Calculations on a substitutional Al impurity at the Sb site in stibnite (Sb2S3) (Wyckoff position 4c, coordinated by 5 S at an average distance of 2.70 Å) with r2SCAN+rVV10 with HSE06 band edges (remark: a charge may not be stable; a lower state may be missing) yield a transition level above valence band (0/-2) of 1.53 eV and a transition level below conduction band (0/-2) of 0.30 eV.
With PBEsol + harmonic transition-state theory on rescaled r2SCAN geometries and vibrations, we obtain for an added carbon atom in amorphous TiN (over-barrier hopping only, averaged over simulation cells) (remark: not checked against measurements; a site's energy may be too low, if the glass itself settled; a most stable site has a host atom moved to another place, and a lower one may have been missed; leaves out a cell with no converged saddle; for H in metallic glasses such barriers are mostly above the measured ones; a learned potential made the glass; may be off by several orders of magnitude) a log10 of the diffusivity in m²/s (25 °C) of -65.4, a log10 of the diffusivity in m²/s (100 °C) of -53.6 and a log10 of the diffusivity in m²/s (400 °C) of -32.7.
Calculations on wz-Zn0.67Mg0.33O with a cation-site Sr concentration of 16.7% (no applied stress, one SQS realization with cell contents Zn24Mg16Sr8O48, uniformly poled (one domain)) with r2SCAN+rVV10 (remark: not checked against measurements) yield an elastic constant C11 of 154 GPa, an elastic constant C12 of 99 GPa, an elastic constant C13 of 92 GPa, an elastic constant C33 of 160 GPa and an elastic constant C44 of 33 GPa.
With HSE06 on r2SCAN geometries, we obtain for a Zn atom (bonded to 4 O; 2.46 Å from the defect) at interstitial H (charge -1; as a hydroxyl; nearest metals Ga at 2.3 Å, Zn at 2.5 Å, In at 2.6 Å, In at 2.8 Å and Zn at 2.8 Å) in a-InGaZnO (In:Ga:Zn = 3:1:2) (remark: such values missed their lab check; a learned potential made the glass; it may ionize in a larger cell; metals trap two of the electrons, and in HSE06 such forms are almost never as stable as charge +1) a quadrupole coupling C_Q of ⁶⁷Zn of 14.7 MHz.
With ωB97M-V/SMD//B3LYP-D4 with no outer waters, we obtain for the [TiO(C2H4NO2)2(OH)2]²⁻ dianion in the aqueous phase (distorted octahedral, singlet, ligand bound by 2 amine N and 1 carboxyl O; ligand, in any protonation state: glycinate) a Wiberg bond order from Ti to the ligand's carboxyl O of 0.34, a lowest Wiberg bond order from Ti to the ligand's amine N of 0.13, a highest Wiberg bond order from Ti to the ligand's amine N of 0.31, a Wiberg bond order from Ti to oxo of 1.80, a lowest Wiberg bond order from Ti to hydroxide of 0.72 and a highest Wiberg bond order from Ti to hydroxide of 0.73.
Calculations on W on Ga's site with added H near the interface of amorphous Al2O3 on β-Ga2O3(-201) (depth 0.3 Å in β-Ga2O3 (from interface 1)) with DFT-HSE06 (remark: one site in one model; its depth differs with its charge) yield a net spin moment (charge state -3) of 1 μB and a largest Hirshfeld spin of one atom, on W (charge state -3) of 0.84 μB.
With HISS, we obtain for a substitutional Fe impurity at the Hf site in hafnon (HfSiO4) (total magnetization (μB): 6 for q = 0, 5 for q = -1) (remark: the spin is unsure) a mass-weighted displacement ΔQ between the charge states (0/-1) of 3.35 amu^½ Å and a largest displacement of an atom between the charge states (0/-1) of 0.26 Å.
Calculations on the reaction Si-C + HCl → Si-Cl + H-C of one molecule with one Si-C bond in hydrogen-free silicon oxycarbide glass with 9 atomic percent carbon (simulated as Si42C10O64) (mean of representative bonds, n = 3) with PBE0-D3(BJ) on r2SCAN+rVV10 geometries (remark: barely checked against measurements; the glass is a bond-switching model; probably about 0.2 eV too low, to judge by coupled cluster on molecules) yield a transition-state energy (relative to the free gas and the empty glass) of 3.30 eV and an activation barrier (from the molecule's lowest state beside the bond) of 2.63 eV.
Calculations on the Si3H8* → SiH3SiH2SiH2* + H* step on Co/Si-terminated CoSi(100) carrying 3.2 preadsorbed N,N'-dimethylacetamidinate (Me-amd) ligands per nm² (1.56 nm² cell, Me-amd: N,N'-dimethylacetamidinate) with rev-vdW-DF2 (remark: this method missed its lab check on clean surfaces' barriers; the layer has a lower arrangement that the search missed; the clean surface's cell may differ in width; the clean surface's value is doubtful) yield an energy of the transition state less that on the clean surface, both relative to the gas of 2.89 eV.
With LAK on r2SCAN geometries, we obtain for a Zn atom (bonded to 4 O; 2.86 Å from the defect) at an O vacancy holding two H (charge 0; as two H on metals; the missing O was bonded to 2 Ga and 1 Zn; nearest metals Ga at 1.7 Å, Ga at 2.0 Å, Zn at 2.4 Å, Zn at 3.0 Å and Zn at 3.3 Å) in a-GaZnO (Ga:Zn = 1:1) (remark: such values missed their lab check; a learned potential made the glass) a quadrupole coupling C_Q of ⁶⁷Zn of 23.0 MHz.
Calculations on few-layer MoSe2 (7 layers, AbA BcB CaC AbA BcB CaC AbA stacking order) (site letters run upward through the stack, cations lowercase and anions uppercase) with optB86b-vdW (remark: not checked against measurements; sensitive to the choice of valence shells) yield an interlayer binding energy (per interface) of 24.98 meV/Å².
With rev-vdW-DF2//r2SCAN+rVV10, we obtain for the removal of one surface atom as GeCl2(g) on (2×1) Ge(100) with H on every dimer atom, one each, after 4.7 nm⁻² of the H is displaced by Cl (cell area 1.28 nm²) (remark: not checked against measurements; an upper bound) a removal energy (at the easiest site found, with any ligands taken from the surface) of 2.76 eV.
With ωB97M-V/SMD//B3LYP-D4 with no outer waters, we obtain for the aqueous conversion of [Ce(H3SiO4)(OH)(H2O)6]²⁺ (square antiprismatic, singlet, ligand bound by 1 O, protonated at O ×3) to [Ce(H3SiO4)(OH)(H2O)4]²⁺ (octahedral, singlet, ligand bound by 1 O, protonated at O ×3) (balanced by liquid water; ligand, in any protonation state: silicate) (remark: not checked against measurements) a standard Gibbs energy change at 25 °C of 11.1 kJ/mol.
Calculations on Pd in place of one Ti atom 4.2 Å below the Al-terminated γ-TiAl(110) surface (indices of the four-atom cell) with r2SCAN+rVV10 on rescaled rev-vdW-DF2 geometries (remark: the same calculation in rev-vdW-DF2 missed its lab check on pure metals; the slab may have a lower magnetic state) yield a substitution energy (Pd taken from solid Pd, Ti returned to solid Ti) of -0.32 eV.
With HSE06 ΔSCF on r2SCAN+rVV10 geometries, we obtain for an O atom (in C4H12O4Ti; bonded to C and Ti, and to Si of the surface) of reacted Ti(OMe)4 (turned into C4H13O5Ti (with OH from the slab, on Si)) on dimerized Si(100) (2×1) fully covered by OH/H pairs, one per dimer, with the OH groups in line along one side of the row (adsorbed at a surface density of 0.85 × 10¹⁴ per cm²) (remark: not checked against measurements; the surface is metastable, as it has a lower form; other products may be lower) a core-level O 1s binding-energy shift (relative to O bonded to C and Ti in gaseous Ti(OMe)4) of 0.12 eV.
With optB88-vdW//rev-vdW-DF2, we obtain for CH3CH2I* → CH3CHI* + H* on Mo(110) precovered with 10.7 F/nm² (A = 1.12 nm²) (remark: not checked against measurements; the layer rearranges into a higher form than its reference, and a lower one may exist; an adsorbed state may be short-lived; the layer has a lower arrangement that the search missed) a reaction energy (each species adsorbed separately) of 0.21 eV.